Computed values

Q: What does DFT-PBEsol give for Al2Rh5U (No. 139)?
A: The density of electronic states g(E) within roughly 0.2 eV on either side of the Fermi level is 0.755 states/eV per atom.

Q: What does PET-OMat-S (machine-learned potential) give for Co5Ru3 (No. 65)?
A: The compression modulus is 168 GPa.

Q: What does DFT-PBEsol give for In3AuAg4 (No. 10)?
A: The mass per unit volume is 10.82 g cm⁻³, the avg. NN distance r_NN is 2.930 Å, the a-axis length is 4.197 Å, the unit-cell edge length b is 4.200 Å, the lattice constant c is 8.472 Å and the ∠(a, c) of the conventional cell is 90.11 °.

Task: estimate the HSE06+D3 result for dimorphite (tetraarsenic trisulfide) (ε_biax = +0.5% in the (001) plane).
Answer: longest S bond length in the first coordination shell 2.235 Å and ε_zz (z normal to the (001) plane) -0.325 %

Task: estimate the DFT-r2SCAN result for SrMgAl4 (P6/mmm) (on the lattice of SrMgGa4).
Answer: avg. NN distance r_NN 2.750 Å and average distance from the Al site to its first coordination shell 2.715 Å

Task: estimate the MACE-MPA-0 (machine-learned potential) result for pseudobrookite-type TiSc2O5 (ε_biax = +1.6% in the (001) plane).
Answer: E_strained − E_unstrained 6.418 meV per atom and average in-plane stress (tensile positive) 4.881 GPa

Task: estimate the DFT-r2SCAN result for Cs3MoO3F3 (R3).
Answer: E_form -2.7 eV per atom

Q: What does PBEsol+DMFT give for Sn4PdSc5 (No. 123)?
A: The max. long-lived d moment (PM state) is 0.000 Bohr magnetons, the largest instantaneous d-shell magnetic moment is 0.745 Bohr magnetons and the effective mass enhancement is 1.001.

Task: estimate the DFT-r2SCAN result for Zr4WMn5 (P4/mmm) (on the lattice of Ti4WMn5).
Answer: shear sound speed (polycrystalline) 3.109 km s⁻¹ and Debye temperature (elastic) 438.1 K

Q: What does DFT-PBEsol give for SrSiO3 (Pm-3m) (-1% biaxial strain in the (001) plane)?
A: The conduction-band effective mass is 0.34 m_0.

Q: What does DFT-r2SCAN give for FeCuCl3Br (No. 1)?
A: The E_form is -0.9 eV per atom.

Task: estimate the WC result for Ca4Ag3Ge (R-3m).
Answer: calculated band gap E_g 0.0 eV

Task: estimate the DFT-r2SCAN result for SrAsH (No. 160) (ε_biax = +1.5% in the (0001) plane).
Answer: conduction-band effective mass 0.38 m_0

Task: estimate the DFT-r2SCAN result for MnIr (No. 123) (ε_biax = +0.5% in the (001) plane).
Answer: density of electronic states g(E) within roughly 0.4 eV on either side of the Fermi level 1.107 states/eV per atom, highest spin magnetic moment among all atomic sites 3.489 Bohr magnetons, μ_orb of the most magnetic element 0.074 Bohr magnetons, E_strained − E_unstrained 0.556 meV per atom and average in-plane stress (tensile positive) 1.156 GPa

Task: estimate the DFT-PBEsol result for Ti6TaZr (No. 38).
Answer: compression modulus 122 GPa

Q: What does DFT-HSE06 give for CaSiBr6 (No. 148)?
A: The calculated smallest direct gap is 3.315 eV.

Task: estimate the DFT-HSE06 result for BaAgLiSe2 (Cmme).
Answer: average volume per atom 25 A^3/atom

Task: estimate the DFT-r2SCAN result for Al2Ti5C3 MAX phase.
Answer: average volume per atom 13 A^3/atom

Q: What does DFT-HSE06 give for Pd9Co2Mn (No. 123) (at the lattice parameters of MnCo2Ni9)?
A: The calculated band gap E_g is 0.0 eV.

Q: What does DFT-PBEsol give for BiZnSrF (No. 129) (ε_biax = +1% in the (001) plane)?
A: The calculated band gap E_g is 0.0 eV.

Q: What does AM05 give for Heusler GaFe2Ti?
A: The average Fermi velocity is 1.780 10⁵ m/s, the spin polarization near the Fermi level is -83.47 % and the highest spin magnetic moment among all atomic sites is 0.657 Bohr magnetons.

Task: estimate the DFT-r2SCAN result for CuCs2BrCl6 (No. 139) (remark: doubtful: two programs disagree under PBEsol).
Answer: harmonic average of the effective mass of holes over crystal directions 0.684 m_0

Task: estimate the TASK result for GaBN2 (No. 115).
Answer: harmonic average of the effective mass of holes over crystal directions 0.525 m_0

Task: estimate the DFT-PBEsol result for W3TaTi (No. 42).
Answer: E_form 0.0 eV per atom

Q: What does GLLB-SC give for zinc hexafluorogermanate (ZnGeF6) (No. 163) (remark: doubtful)?
A: The harmonic average of the effective mass of holes over crystal directions is 3.596 m_0.

Q: What does r²SCAN+D4 give for Ga5H9 (I4mm)?
A: The median photon energy of the optical transitions is 5.678 eV.

Q: What does PET-MAD-S 1.6 (machine-learned potential) give for 4H-zinc sulfide (No. 186) (uniaxially strained by -3% along [1-100], zero transverse strain)?
A: The E_strained − E_unstrained is 6.937 meV per atom and the tension-positive uniaxial stress is -3.849 GPa.

Task: estimate the DFT-PBEsol result for Ni2PtMn (No. 123) (remark: without LO-TO splitting).
Answer: ω_max(Γ) 265 1/cm

Task: estimate the DFT-r2SCAN result for SnAgCa4N2 (No. 38) (uniaxial [001] strain of -1.2%).
Answer: density of electronic states g(E) within roughly 0.2 eV on either side of the Fermi level 0.233 states/eV per atom, E_strained − E_unstrained 0.711 meV per atom and tension-positive uniaxial stress -0.864 GPa

Task: estimate the MACE-MPA-0 (machine-learned potential) result for InTi2 (No. 63).
Answer: G_H 34.62 GPa, E_VRH 93.34 GPa, Poisson's ratio from the Hill-averaged bulk and shear moduli 0.348, longitudinal sound velocity v_l (polycrystalline) 4.869 km s⁻¹, shear sound speed (polycrystalline) 2.350 km s⁻¹ and Debye temperature (elastic) 296.8 K

Q: What does DFT-r2SCAN give for Ga6Al2P2Sb5As (No. 8) (remark: doubtful: the gap is so narrow that the bands may be inverted)?
A: The conduction-band effective mass is 0.07 m_0.

Task: estimate the SevenNet-l3i5 (machine-learned potential) result for Al4Co5Ti (No. 123).
Answer: G_H 70.86 GPa, E_VRH 186.5 GPa, second-order elastic constant C11 232.5 GPa, second-order elastic constant C12 139.0 GPa, second-order elastic constant C13 138.2 GPa and second-order elastic constant C33 225.5 GPa